Calculated properties

CoTa (space group P4/mmm) by DFT-PBEsol → DOS within ~0.2 eV of EF 1.017 states/eV per atom, Fermi-surface average of vF 4.306 10⁵ m/s, G_Hill 61.86 GPa, E_VRH 171.1 GPa, elastic stiffness coefficient c11 336.2 GPa, elastic stiffness coefficient c12 182.8 GPa
BaEuIrZn6 (space group P3m1) by DFT-PBEsol → DOS within ~0.2 eV of EF 0.682 states/eV per atom, spin polarization near EF 28.47 %, largest on-site spin moment 6.751 Bohr magnetons
AgO6OsTa (space group P312), +2% biaxial strain in the (0001) plane by r2SCAN+rVV10 → DOS within ~0.2 eV of EF 0.241 states/eV per atom, spin polarization near EF 99.59 %, largest on-site spin moment 1.608 Bohr magnetons
BCoMgMn2 (space group P4/mmm) by DFT (r2SCAN) → DOS within ~0.2 eV of EF 0.324 states/eV per atom, spin polarization near EF 13.87 %, largest on-site spin moment 3.370 Bohr magnetons
Co5Pt (space group P-62m) by DFT (LDA) → DOS within ~0.2 eV of EF 0.833 states/eV per atom, spin polarization near EF -51.51 %, largest on-site spin moment 1.673 Bohr magnetons, M_orb for the most magnetic atomic species 0.072 Bohr magnetons
Nb2PtW3 (space group Cmmm) by SG4 → DOS within ~0.2 eV of EF 1.007 states/eV per atom
Co2Si2Ti3Zr (space group Pm), on the lattice of ZrTi3Co2Ge2 by DFT-PBEsol → DOS within ~0.2 eV of EF 1.004 states/eV per atom
CaIn2 (space group P6_3/mmc) by DFT-PBEsol → DOS within ~0.2 eV of EF 0.170 states/eV per atom